With PBEsol ΔSCF on r2SCAN+rVV10 geometries, we obtain for a C atom (in C13H17O4Zr; bonded to H, 2 C and Zr; C-C 1.49 to 1.53 Å, C-Zr 2.30 Å) of the adsorbed product of the step O-Zr(MeCp)2(OMe)* + O3 → O-Zr(MeCp)(OMe)(MeCpO3)* (earlier: Zr(MeCp)2Me(OMe) binds at O-H and loses Me as CH4) on α-cristobalite SiO2(101) with 4.9 single silanols per nm² (coverage 0.61 per nm²) (remark: not checked against measurements; the product may have lower forms) a core-level C 1s binding-energy shift (relative to C bonded to H, 2 C and Zr in gaseous Zr(MeCp)2Me(OMe), a mean over 4 such atoms) of -0.06 eV.

Calculations on a C atom (bonded to 3 H and C; 2.5 Å above the adsorbate-free surface's top heavy atom) of intact adsorbed AlEt3 on pristine AlN(10-10) (at a coverage of 1.08/nm²) with HSE06 ΔSCF on r2SCAN+rVV10 geometries (remark: not checked against measurements; partly dissociated, with a bond stretched by over 18%; at best metastable, as a reacted form is lower) yield a core-level C 1s binding-energy shift (relative to C bonded to 3 H and C in gaseous AlEt3) of -0.57 eV.

Calculations on a C atom (bonded to 3 H and N; C-N 1.46 Å; one of 4 alike) of intact adsorbed Hf(NMe2)4 on hydroxylated wurtzite ZnO(0001) surface with 5.6 OH per nm² in bridge sites (at a coverage of 0.92/nm²) with r2SCAN ΔSCF on r2SCAN+rVV10 geometries (remark: not checked against measurements; the slab has an unscreened polarization field; a bond of the surface opens) yield a core-level C 1s binding-energy shift (relative to C bonded to 3 H and N in gaseous Hf(NMe2)4, a mean over 8 such atoms) of -2.38 eV, an initial-state part of the C 1s shift (relative to C bonded to 3 H and N in gaseous Hf(NMe2)4, a mean over 8 such atoms) of -0.99 eV and a final-state (screening) part of the C 1s shift (relative to C bonded to 3 H and N in gaseous Hf(NMe2)4, a mean over 8 such atoms) of -1.39 eV.

With HSE06 ΔSCF on r2SCAN+rVV10 geometries, we obtain for a C atom (in a molecule with no bond to the surface; bonded to H and 2 C; one of 2 alike) of intact adsorbed pyrrole on amorphous HfO$_2$ surface at a coverage of 6.7 OH per nm² (at a coverage of 0.84/nm²) (remark: not checked against measurements; one small patch, and a learned potential made the glass) a core-level C 1s binding-energy shift (relative to C bonded to H and 2 C in gaseous pyrrole) of -0.80 eV.

With PBEsol ΔSCF on r2SCAN+rVV10 geometries, we obtain for a C atom (bonded to H and 2 C, and to W of the surface; C-C 1.47 to 1.49 Å, C-surface W 2.11 Å) of intact adsorbed Mo(C6H6)2 on bare W(110) surface (at a coverage of 0.88/nm²) (remark: not checked against measurements; partly dissociated, with a bond stretched by over 18%) a core-level C 1s binding-energy shift (relative to C bonded to H, 2 C and Mo in gaseous Mo(C6H6)2, after adding the adsorbate-free surface's work function) of -1.07 eV.

Calculations on an added C atom (bonded to 1 C at 1.31 Å and 2 Si at 1.83 to 1.84 Å; 6.8 Å into the 4H-SiC from the interface at the Si face (0001) of 4H-SiC) at interstitial C (charge +1; spin moment 1 μB; 6.8 Å into the 4H-SiC from the interface at the Si face (0001) of 4H-SiC) in a stack of SiO$_2$ on the {0001} faces of 4H-SiC with HSE06 ΔSCF (remark: atoms' shifts narrowly missed their lab check; one small model of the interface; the mean of any spin-split line) yield a core-level C 1s binding-energy shift (relative to the mean line inside the 4H-SiC without the defect) of 0.99 eV.

With r2SCAN ΔSCF on r2SCAN+rVV10 geometries, we obtain for a C atom (bonded to 2 H, C and S) of intact adsorbed EtSH on bare Si(111), with adatoms and rest atoms (2×2) (at a coverage of 0.65/nm²) (remark: not checked against measurements; the real surface's full reconstruction is left out; at best metastable, as a reacted form is lower; less sure, as electrons probably drifted into a level that the hole pulls down) a core-level C 1s binding-energy shift (relative to C bonded to 2 H, C and S in gaseous EtSH) of -0.46 eV and a final-state (screening) part of the C 1s shift (relative to C bonded to 2 H, C and S in gaseous EtSH) of -2.04 eV.

With PBEsol ΔSCF on r2SCAN+rVV10 geometries, we obtain for a C atom (in C2H6N; bonded to 3 H and N; one of 2 alike) of the adsorbed product of the step SiMe3(NMe2) → SiMe3* + NMe2* on bare Ru(0001) surface (at a coverage of 0.99/nm²) (remark: not checked against measurements; the product may have lower forms) a core-level C 1s binding-energy shift (relative to C bonded to 3 H and N in gaseous SiMe3(NMe2), after adding the adsorbate-free surface's work function) of -0.76 eV.

With r2SCAN ΔSCF on r2SCAN+rVV10 geometries, we obtain for a C atom (bonded to 3 H and C; 2.3 Å above the adsorbate-free surface's top heavy atom; one of 3 alike) of intact adsorbed Hf(NEtMe)4 on bare (111) slab of bixbyite-phase In$_2$O$_3$ (at a coverage of 0.56/nm²) (remark: not checked against measurements) a core-level C 1s binding-energy shift (relative to C bonded to 3 H and C in gaseous Hf(NEtMe)4) of -0.23 eV, an initial-state part of the C 1s shift (relative to C bonded to 3 H and C in gaseous Hf(NEtMe)4) of 0.85 eV and a final-state (screening) part of the C 1s shift (relative to C bonded to 3 H and C in gaseous Hf(NEtMe)4) of -1.08 eV.

With RPBE ΔSCF on r2SCAN+rVV10 geometries, we obtain for a C atom (bonded to 3 H and N; one of 8 alike) of intact adsorbed Zr(NMe2)4 on pristine TiN(100) (at a coverage of 0.86/nm²) (remark: not checked against measurements; the hole is probably overscreened in this small cell) a core-level C 1s binding-energy shift (relative to C bonded to 3 H and N in gaseous Zr(NMe2)4, a mean over 8 such atoms, after adding the adsorbate-free surface's work function) of -1.65 eV.

Calculations on a $\mathrm{Cu_{Si}}$ center in 4H-SiC (4H polytype, charge -3, on the Si site with 4 C at 1.89 to 1.90 Å, atom: C with 3 Si at 1.80 Å and 1 Cu at 2.04 Å, 2.0 Å from the defect) with PBEsol ΔSCF on r2SCAN geometries (remark: such values missed their lab check) yield a core-level C 1s binding-energy shift (relative to the same site in the perfect crystal) of -2.27 eV and a core-level C 1s binding-energy shift (relative to the mean over C's sites in the perfect crystal) of -2.24 eV.

Calculations on a C atom (in CO; bonded to O, and to Si and Ge of the surface) of reacted CO (inserted into a surface Ge-Si bond) on Si$_{0.5}$Ge$_{0.5}$(100) with every Si–Ge dimer saturated by OH (on Si) and H (on Ge), adjacent dimers in a row oppositely oriented (at a coverage of 0.82/nm²) with HSE06 ΔSCF on r2SCAN+rVV10 geometries (remark: not checked against measurements; one random arrangement of the alloy; other products may be lower; less sure, as electrons probably drifted into a level that the hole pulls down) yield a core-level C 1s binding-energy shift (relative to C bonded to O in gaseous CO) of -6.41 eV.

Calculations on a C atom (bonded to 2 H and 2 C; the lower in binding energy of 2 such) of gaseous butanethiol (BuSH) (free gas-phase molecule) with CCSD(T) with a fixed core hole on r2SCAN+rVV10 geometries yield a core-level C 1s binding-energy shift (relative to C bonded to 4 H in gaseous CH4) of -0.21 eV.

Calculations on a C atom (bonded to 3 H and Al, and to Ta of the surface) of intact adsorbed AlMe2Cl on distorted cubic TaN(100) without adsorbates (at a coverage of 0.65/nm²) with PBEsol ΔSCF on r2SCAN+rVV10 geometries (remark: not checked against measurements; the thin slab distorts; the surface is metastable, as it has a lower form; the slab is probably too thin, so it may be 0.4 eV off) yield a core-level C 1s binding-energy shift (relative to C bonded to 3 H and Al in gaseous AlMe2Cl, after adding the adsorbate-free surface's work function) of -1.92 eV.

With RPBE ΔSCF on r2SCAN+rVV10 geometries, we obtain for a C atom (bonded to H, O and 2 C; C-O 1.42 Å, C-C 1.52 Å) of intact adsorbed Ti(OiPr)4 on bare Cu(111) surface (at a coverage of 0.67/nm²) (remark: not checked against measurements; the hole is probably overscreened in this small cell; a charge-transfer final state, so the main line may lie higher) a core-level C 1s binding-energy shift (relative to C bonded to H, O and 2 C in gaseous Ti(OiPr)4, after adding the adsorbate-free surface's work function) of 0.87 eV.

Calculations on a C atom (in C5H4N; bonded to H and 2 C; one of 3 alike) of reacted pyridine (split into C5H4N (on Ir and O) and H (on Ir)) on Ir(111) slab with a p(2×2) array of O adatoms in threefold fcc positions (¼ monolayer) (at a coverage of 0.98/nm²) with r2SCAN ΔSCF on r2SCAN+rVV10 geometries (remark: not checked against measurements; other products may be lower) yield a core-level C 1s binding-energy shift (relative to C bonded to H and 2 C in gaseous pyridine, a mean over 3 such atoms, after adding the adsorbate-free surface's work function) of -1.21 eV, an initial-state part of the C 1s shift (relative to C bonded to H and 2 C in gaseous pyridine, a mean over 3 such atoms, after adding the adsorbate-free surface's work function) of 0.97 eV and a final-state (screening) part of the C 1s shift (relative to C bonded to H and 2 C in gaseous pyridine, a mean over 3 such atoms, after adding the adsorbate-free surface's work function) of -2.18 eV.

With r2SCAN ΔSCF on r2SCAN+rVV10 geometries, we obtain for a C atom (in CH3AlClO3; bonded to 2 H, O and Al) of the adsorbed product of the step O-AlMeCl* + O3 → O-AlCl(CH2-OOOH)* (earlier: AlMe2Cl monomer binds at O-H and loses Me as CH4) on hydroxylated α-Al$_2$O$_3$(0001) (15.3 bridging OH/nm²) (at a coverage of 0.73/nm²) (remark: not checked against measurements; the product may have lower forms) a core-level C 1s binding-energy shift (relative to C bonded to 3 H and Al in gaseous AlMe2Cl) of -1.01 eV, an initial-state part of the C 1s shift (relative to C bonded to 3 H and Al in gaseous AlMe2Cl) of 0.08 eV and a final-state (screening) part of the C 1s shift (relative to C bonded to 3 H and Al in gaseous AlMe2Cl) of -1.09 eV.

With r2SCAN ΔSCF on r2SCAN+rVV10 geometries, we obtain for a C atom (in C3H7O; bonded to 3 H and C; one of 2 alike) of reacted iPrOH (split into C3H7O (on Ta) and H (on Ta)) on bare Ta(110) (coverage 0.81 per nm²) (remark: not checked against measurements; other products may be lower) a core-level C 1s binding-energy shift (relative to C bonded to 3 H and C in gaseous iPrOH, a mean over 2 such atoms, after adding the adsorbate-free surface's work function) of -0.91 eV, an initial-state part of the C 1s shift (relative to C bonded to 3 H and C in gaseous iPrOH, a mean over 2 such atoms, after adding the adsorbate-free surface's work function) of 1.35 eV and a final-state (screening) part of the C 1s shift (relative to C bonded to 3 H and C in gaseous iPrOH, a mean over 2 such atoms, after adding the adsorbate-free surface's work function) of -2.26 eV.

With PBEsol ΔSCF on r2SCAN+rVV10 geometries, we obtain for a C atom (bonded to 3 F and C; one of 2 alike) of intact adsorbed hexafluoroacetylacetone (enol) on pristine GaN(10-10) (at a coverage of 1.01/nm²) (remark: not checked against measurements; at best metastable, as a reacted form is lower; less sure, as electrons probably drifted into a level that the hole pulls down) a core-level C 1s binding-energy shift (relative to C bonded to 3 F and C in gaseous Hhfac, a mean over 2 such atoms) of -2.01 eV.

With HSE06 ΔSCF on r2SCAN+rVV10 geometries, we obtain for a C atom (bonded to 3 H and C; 1.8 Å above the adsorbate-free surface's top heavy atom; one of 2 alike) of intact adsorbed GaEt3 on β-Si$_3$N$_4$(0001) (6.0 OH/nm², 6.0 NH/nm²) (at a coverage of 0.67/nm²) (remark: not checked against measurements; the surface is metastable, as it has a lower form) a core-level C 1s binding-energy shift (relative to C bonded to 3 H and C in gaseous GaEt3) of -0.80 eV.

Calculations on a C atom (bonded to 3 H and C; one of 3 alike) of intact adsorbed dicobalt hexacarbonyl tert-butylacetylene on hydroxylated monoclinic ZrO2(-111), with 4.5 bridging OH per nm² (coverage 0.75 per nm²) with r2SCAN ΔSCF on r2SCAN+rVV10 geometries (remark: not checked against measurements; at best metastable, as a reacted form is lower; less sure, as electrons probably drifted into a level that the hole pulls down) yield a core-level C 1s binding-energy shift (relative to C bonded to 3 H and C in gaseous CCTBA) of -0.77 eV and a final-state (screening) part of the C 1s shift (relative to C bonded to 3 H and C in gaseous CCTBA) of -0.81 eV.

Calculations on a C atom (bonded to 3 C and O) of intact adsorbed tBuOH on bare Mo(110) surface (at a coverage of 0.89/nm²) with r2SCAN ΔSCF on r2SCAN+rVV10 geometries (remark: not checked against measurements) yield a core-level C 1s binding-energy shift (relative to C bonded to O and 3 C in gaseous tBuOH, after adding the adsorbate-free surface's work function) of -0.44 eV, an initial-state part of the C 1s shift (relative to C bonded to O and 3 C in gaseous tBuOH, after adding the adsorbate-free surface's work function) of 2.03 eV and a final-state (screening) part of the C 1s shift (relative to C bonded to O and 3 C in gaseous tBuOH, after adding the adsorbate-free surface's work function) of -2.47 eV.

With r2SCAN ΔSCF on r2SCAN+rVV10 geometries, we obtain for a C atom (in C8H20N2OTa; bonded to 3 H and C; C-C 1.52 Å) of the adsorbed product of the step O-Ta(NtBu)(NEt2)2* + H2O → O-Ta(NtBu)(NEt2)(OH)* + HNEt2 (earlier: Ta(NtBu)(NEt2)3 binds at O-H and loses NEt2 as HNEt2) on amorphous Ta$_2$O$_5$ surface at a coverage of 4.7 OH per nm² (at a coverage of 0.79/nm²) (remark: not checked against measurements; one small patch, and a learned potential made the glass; the surface is metastable, as it has a lower form; the product may have lower forms) a core-level C 1s binding-energy shift (relative to C bonded to 3 H and C in gaseous Ta(NtBu)(NEt2)3, C-C 1.53 Å) of 0.03 eV, an initial-state part of the C 1s shift (relative to C bonded to 3 H and C in gaseous Ta(NtBu)(NEt2)3, C-C 1.53 Å) of 0.78 eV and a final-state (screening) part of the C 1s shift (relative to C bonded to 3 H and C in gaseous Ta(NtBu)(NEt2)3, C-C 1.53 Å) of -0.75 eV.

With HSE06 ΔSCF on r2SCAN+rVV10 geometries, we obtain for a C atom (in C6H15O3Ti; bonded to 3 H and C; one of 3 alike) of the adsorbed product of the step O-H* + Ti(OEt)4 → O-Ti(OEt)3* + EtOH on hydroxylated anatase TiO$_2$(001) slab with 4.7 terminally bound OH per nm² of surface (at a coverage of 0.78/nm²) (remark: not checked against measurements; the real surface's full reconstruction is left out; the product may have lower forms) a core-level C 1s binding-energy shift (relative to C bonded to 3 H and C in gaseous Ti(OEt)4) of -0.13 eV.

With PBEsol ΔSCF on r2SCAN+rVV10 geometries, we obtain for a C atom (in C2H3O; bonded to 3 H and C) of reacted acetic acid (split into C2H3O (on O and Pt) and OH (on Pt)) on Pt(111) slab with a p(2×2) array of O adatoms in threefold fcc positions (¼ monolayer) (at a coverage of 0.94/nm²) (remark: not checked against measurements; other products may be lower) a core-level C 1s binding-energy shift (relative to C bonded to 3 H and C in gaseous AcOH, after adding the adsorbate-free surface's work function) of -1.34 eV.